Computed values

| Crystal | Space group | Functional | Result |
|---|---|---|---|
| orthorhombic Sr2Pd4Ga3 | Cmce | r²SCAN | CIELAB lightness L* 80; CIELAB a* 0.00; CIELAB yellow-blue coordinate b* 10; chroma (C*ab) 10 |
| Zr2RuIn | P2/m | r²SCAN | Vzz(Zr) 1.07 ×10²¹ V/m²; (Vxx − Vyy)/Vzz at the Zr site 0.77; unsigned quadrupole coupling constant (QCC) of Zr 4.56 MHz; maximum zirconium nuclear quadrupole resonance (NQR) frequency 1.25 MHz; Vzz(Ru) 6.98 ×10²¹ V/m²; (Vxx − Vyy)/Vzz at the Ru site 0.27 |
| tetragonal Sr2Cu3AgSn4 | P-4m2 | r²SCAN | B0 65 GPa |
| Ag4InBi | F-43m | r²SCAN | B0 77 GPa |